DFT results

[r2SCAN] MoSi2 (I4/mmm), C11b, uniaxial strain ⊥ (001), transverse lattice vectors fixed: bond distance r_Mo–Si (bond with the largest elongation, ε_tensile = 0%) = 2.621 Å, bond distance r_Mo–Si (bond with the largest elongation, ε_tensile = 1.2%) = 2.655 Å, bond distance r_Mo–Si (bond with the largest elongation, ε_tensile = 3%) = 2.706 Å, bond distance r_Mo–Si (bond with the largest elongation, ε_tensile = 6%) = 2.798 Å, bond distance r_Mo–Si (bond with the largest elongation, ε_tensile = 9%) = 2.895 Å